Computed values

r2SCAN meta-GGA run on FeMgPt2 (P4/mmm, tetragonal) finished: total magnetic moment per atom = 0.00 Bohr magnetons per atom